Within HISS, a slab model of the (100) surface of beryllium zinc telluride BeZn2Te3 (approx. thickness: 8 Å, orientation: {110} (parent cubic basis), substitution: O for outermost Te) is found to have an electron affinity of 4.59 eV. The (010) surface of tantalum niobium oxide TaNbO5 in #11 (t_film = 7.7 Å) was studied in DFT-r2SCAN, where its electron affinity equals 3.88 eV. the (110) ordered PbS0.6Se0.4 surface in #139 (t_film = 9.0 Å) was studied in rev-vdW-DF2, where its electron affinity equals 3.68 eV. Within HSEsol, the (100) Cd4HgS4Te surface in #44 (t_film = 8.5 Å) is found to have an electron affinity of 4.20 eV. the (11-20) Cl6LiRbTe surface in #149 (t_film = 9.9 Å) was studied in rev-vdW-DF2, where its electron affinity equals 4.71 eV. the (100) Br4Cs2I2Sn surface in #139 (t_film = 15.9 Å) was studied in HISS, where its electron affinity equals 4.92 eV. A 2D sheet of zirconium tin selenide ZrSnSe4 in #36 (2 ML) was studied in r2SCAN+D3(BJ), where its electron affinity equals 4.18 eV. A sheet of BiSb5Se6Te3 in Cm (1 layer) was studied in rMS-RPBEl, where its electron affinity equals 4.52 eV.